First-principles data

r²SCAN+rVV10 run on CrCdInF6 (P312) finished: volume = 16.6 Å³/atom
MACE-MPA-0 (machine-learned potential) run on intermetallic SrMg2Sn2 (I4/mmm) finished: formation energy = -0.44 eV/atom
DFT (LDA) run on Cs2H4AsP (Imm2) finished: longitudinal speed of sound in a polycrystal = 2.962 km/s, transverse speed of sound in a polycrystal = 1.740 km/s, elastic Debye temperature = 211.4 K
r²SCAN+D3(BJ) run on cesium rubidium aluminum chloride Cs2RbAlCl6 (Fm-3m) finished: calculated smallest direct gap = 5.558 eV
DFT (r2SCAN) run on Sc3Se2S2 (C2/m), +2% biaxial strain in the (001) plane finished: lattice constant a = 12.59 Å, lattice constant b = 3.797 Å, lattice constant c = 6.511 Å, density = 3.859 g/cm³, mean distance to the nearest neighbour = 2.641 Å, shortest distance from S to its first shell of neighbours = 2.622 Å
AFQMC run on S (sulphur) (C2221) finished: cohesive energy = 2.928 eV/atom; vs lab value: S (Fddd): cohesive energy 66.1 kcal/mol (0 K)
optB88-vdW run on wurtzite cadmium(II) telluride (P63mc), -0.5% uniaxial strain parallel to [0001] finished: energy relative to the unstrained cell = 0.223 meV/atom, uniaxial stress, positive in tension = -0.238 GPa
DFT (PBEsol) run on In3Al2P2Sb3 (R3m) (remark: without LO-TO splitting) finished: highest zone-center phonon frequency = 331 cm-1
DFT (PBEsol) run on Na2MgC2O6 (R-3m) finished: mean electron effective mass = 0.85 m_e
r²SCAN+D3(BJ) run on LiAlTe2 (lithium aluminum ditelluride) (P-3m1) finished: volume = 23.7 Å³/atom
hybrid DFT (HSE06) run on perovskite potassium magnesium trifluoride (Pm-3m) finished: calculated band gap = 9.59 eV
DFT (LDA) run on ordered K0.5Rb0.5GaTe2 (I422) finished: mean electron effective mass = 0.24 m_e